First-principles data

compound & case & theory & remark & quadrupole coupling constant C_Q of ¹¹⁵In [MHz] & electric field gradient asymmetry parameter \\
\hline
amorphous multicomponent oxide with In, Ga and Zn cations in a mole ratio of 1:3:6 & In atom (bonded to 4 O at 2.02 to 2.09 Å), defect-free quenched configuration #7 & DFT-r2SCAN & such values missed their lab check, which had only other elements; a learned potential made the glass & -132 & 0.62 \\